First-principles data

tantalum pentoxide (space group Cmmm), (010) facet, 19.7 Å film; r2SCAN; γ_surf: 0.79 J m-2
Sc₄InN₅ (space group Immm), (010) facet, 9.1 Å film; SevenNet-0+D3(BJ) (machine-learned potential); γ_surf: 1.50 J m-2
fcc palladium, (001) facet, 17.6 Å film; r2SCAN+SOC; γ_surf: 1.75 J m-2; vs experimental value: Pd (fcc, Fm-3m): mean surface energy 2.1 J/m²
InGaN₂ (space group P3m1), (112̄0) facet, 8.3 Å film; LDA; γ_surf: 1.58 J m-2
GaAlNAs (space group P3m1), (112̄0) facet, 9.0 Å film; MACE-MPA-0 (machine-learned potential); γ_surf: 0.23 J m-2
CsMn₂P₂ (space group I4/mmm), (101) facet, 10.9 Å film; revPBE (remark: doubtful: it includes the strain energy of another functional's geometry); γ_surf: 0.70 J m-2
CsCl-type TlI (space group Pm-3m), (110) surface, 8.9 Å film; PET-MAD-S 1.6 (machine-learned potential); γ_surf: 0.16 J m-2
rock-salt YN (space group Fm-3m), (001) surface, 9.7 Å film; MACE-MPA-0+D3(BJ) (machine-learned potential); γ_surf: 1.51 J m-2
rock-salt titanium carbide (space group Fm3̄m), (001) facet, 12.9 Å film; r2SCAN; γ_surf: 1.79 J m-2; vs experimental value: TiC (Fm-3m): mean surface energy 1.19 J/m² (polycrystal)
fcc platinum, (001) facet, 7.9 Å film; LDA (remark: doubtful: it includes the strain energy of another functional's geometry); γ_surf: 2.43 J m-2; vs experimental value: Pt (Fm-3m): mean surface energy 2.28 J/m² (at the melting point)
hcp lithium (space group P6₃/mmc), (0001) facet, 15.0 Å film; MEAM (force field); γ_surf: 0.37 J m-2
BaCaZr₂O₆ (space group Imm2), (100) facet, 8.9 Å film; rigid-ion Morse (force field); γ_surf: 2.01 J m-2
cobalt (space group Fd3̄m), (111) facet, 5.6 Å film; MEAM (force field); γ_surf: 1.85 J m-2; vs experimental value: Co (phase not stated): mean surface energy 2.282 J/m² (high temperature, printed temperature unit doubtful)
MgPbO₂ (space group P4/nmm), (100) facet, 8.0 Å film; PBEsol; γ_surf: 0.75 J m-2
SrCaPCl (space group P4/mmm), (110) facet, 9.1 Å film; revPBE+D3(BJ) (remark: doubtful: it includes the strain energy of another functional's geometry); γ_surf: 0.55 J m-2
AuGa₂ (space group Fm3̄m), (110) facet, 6.6 Å film; PBE+D3 (remark: doubtful: it includes the strain energy of another functional's geometry); γ_surf: 1.00 J m-2
NaCl-type magnesium selenide, (110) facet, 3.9 Å film; MACE-MPA-0+D3(BJ) (machine-learned potential); γ_surf: 0.76 J m-2
MnFeNi₂ (space group I4̄m2), (100) facet, 7.0 Å film; LDA (remark: not the ground state; doubtful: it includes the strain energy of another functional's geometry); γ_surf: 3.23 J m-2
Ta₂NbC₃ (space group P3̄m1), (101̄0) facet, 11.0 Å film; PBE; γ_surf: 3.28 J m-2
Ti₂WGe₆ (space group C222), (001) facet, 20.1 Å film; PET-MAD-S 1.6 (machine-learned potential); γ_surf: 1.41 J m-2
orthorhombic copper germanium selenide (space group Imm2), (100) facet, 6.0 Å film; SevenNet-l3i5 (machine-learned potential); γ_surf: 0.26 J m-2
zinc-blende indium antimonide, (110) facet, 9.4 Å film; PBEsol (remark: doubtful: it includes the strain energy of another functional's geometry); γ_surf: 0.42 J m-2
Li₂MgCd (space group Fm3̄m), (110) facet, 7.1 Å film; PBE; γ_surf: 0.66 J m-2
CuZr2 (space group I4/mmm), (110) surface, 11.3 Å film; MS2 (remark: doubtful: it includes the strain energy of another functional's geometry); γ_surf: 1.94 J m-2
In₂NP (space group P3m1), (112̄0) facet, 7.6 Å film; PBEsol+D3(BJ) (remark: doubtful: it includes the strain energy of another functional's geometry); γ_surf: 0.83 J m-2
PdNiGe₂ (space group P2₁/m), (010) facet, 7.1 Å film; PET-OMat-S (machine-learned potential); γ_surf: 1.12 J m-2
pyrite cobalt disulfide, (001) facet, 8.1 Å film; MACE-MPA-0 (machine-learned potential); γ_surf: 0.44 J m-2
NiAl3 (space group R-3m), (11-20) surface, 5.7 Å film; MACE-MPA-0 (machine-learned potential); γ_surf: 1.18 J m-2
PtCoSi₄ (space group R3̄m), (112̄0) facet, 3.9 Å film; MACE-MPA-0 (machine-learned potential); γ_surf: 1.35 J m-2
β-cesium chloride, (001) facet, 3.4 Å film; PBE+D3; γ_surf: 0.22 J m-2
Ni₂GeSi (space group Pmm2), (110) facet, 4.6 Å film; PW91 (remark: doubtful: it includes the strain energy of another functional's geometry); γ_surf: 0.79 J m-2
Ga₂PAs (space group P4̄m2), (100) facet, 9.8 Å film; PBEsol+D3 (remark: doubtful: it includes the strain energy of another functional's geometry); γ_surf: 0.99 J m-2